{"formula": "NbAgCs₂Se₄", "sg": "Fddd", "xc": "HSE06", "theoretical electronic band gap [eV]": 2.67}
{"formula": "BiSmCaSrO₆", "sg": "P1̄", "xc": "HSE06", "remark": "4f levels left out", "theoretical electronic band gap [eV]": 3.63}
{"formula": "Pb8Zr4Ti3GeO24", "sg": "I4mm", "xc": "r2SCANh", "theoretical electronic band gap [eV]": 3.36}
{"formula": "Pb₄AgRb₃", "sg": "Pmmn", "xc": "HSE06", "theoretical electronic band gap [eV]": 0.60}
{"formula": "Ga₂O₃ (gallium(III) oxide)", "sg": "Cc", "xc": "HSE06", "theoretical electronic band gap [eV]": 3.93, "experiment": "Ga2O3 (monoclinic, C2/m): band gap 4.9 eV"}
{"formula": "TaMnO₄", "sg": "P1̄", "xc": "r2SCAN", "theoretical electronic band gap [eV]": 1.18}
{"formula": "Bi₁₅LuLa₁₆O₄₈", "sg": "R3", "xc": "B3LYP", "theoretical electronic band gap [eV]": 4.78}
{"formula": "InAsO₃", "sg": "R3m", "xc": "HSE06", "theoretical electronic band gap [eV]": 4.29}
{"formula": "Rh₂Nb₄Te₁₃", "sg": "C2/m", "xc": "r2SCAN+D4", "theoretical electronic band gap [eV]": 0.00}
{"formula": "HfCu₂Ca₂S₅", "sg": "C2/m", "xc": "HSE06", "theoretical electronic band gap [eV]": 1.79}
{"formula": "CoBi₁₇Y₆O₃₆", "sg": "P1", "xc": "HSE06", "theoretical electronic band gap [eV]": 2.45}
{"formula": "ordered GaAs₀.₁₂₅P₀.₈₇₅", "sg": "F4̄3m", "xc": "HSE06", "theoretical electronic band gap [eV]": 2.11}
{"formula": "Sr8Pd23MoO32", "sg": "I-4m2", "xc": "HSE06", "theoretical electronic band gap [eV]": 0.00}
{"formula": "CoTiO₃ (cobalt(II) titanate)", "sg": "R3̄", "xc": "HSE06", "theoretical electronic band gap [eV]": 3.75, "experiment": "band gap 2.28 eV"}
{"formula": "Ba4As2I", "sg": "R-3m", "xc": "r2SCAN+rVV10", "theoretical electronic band gap [eV]": 0.00}
{"formula": "Zr₃Pr₂O₈Br₂", "sg": "Pbcn", "xc": "r2SCAN", "remark": "4f levels left out", "theoretical electronic band gap [eV]": 4.27}
{"formula": "Ca2Bi2Se5", "sg": "P-3m1", "xc": "HSE06+D3", "theoretical electronic band gap [eV]": 1.28}
{"formula": "Co28Al14Si28S", "sg": "P3", "case": "no spin", "xc": "r2SCAN", "theoretical electronic band gap [eV]": 0.00}
{"formula": "HgRh₂Th₂", "sg": "P4/mbm", "xc": "r2SCAN", "theoretical electronic band gap [eV]": 0.00}
{"formula": "GaInTe", "sg": "P3m1", "xc": "HSE06", "theoretical electronic band gap [eV]": 0.00}
{"formula": "ZnAlAsSe", "sg": "Pmn21", "xc": "HSE06", "theoretical electronic band gap [eV]": 2.55}
{"formula": "AlGeTe", "sg": "R3̄m", "xc": "HSE06", "theoretical electronic band gap [eV]": 1.26}
{"formula": "GeAs2Se4", "sg": "R-3m", "xc": "HSE06", "theoretical electronic band gap [eV]": 0.67}
{"formula": "BeZn₃Te₄", "sg": "P4̄3m", "xc": "r2SCAN+rVV10", "theoretical electronic band gap [eV]": 2.29}